Simulation summary

An O atom (bonded to 2 Ga and 1 Zn; 3.99 Å from the defect) at interstitial H (charge +1; as a hydroxyl; nearest metals Ga at 2.3 Å, Ga at 2.5 Å, In at 3.2 Å, Ga at 3.4 Å and In at 3.5 Å) in melt-quenched amorphous InGaZnO₄ (quench rate 270 K/ps) was studied in r2SCAN meta-GGA (remark: not checked against measurements; a learned potential made the glass; includes a lasting rearrangement of the glass; without the cell's charged background, about 0.2 eV higher per unit of positive charge; with the core hole its sign may differ), where its initial-state chemical shift of the O 1s binding energy from its mean in the defect-free film equals 0.72 eV and its O 1s binding energy shift in the initial-state approximation, relative to the same atom without the defect equals 0.25 eV.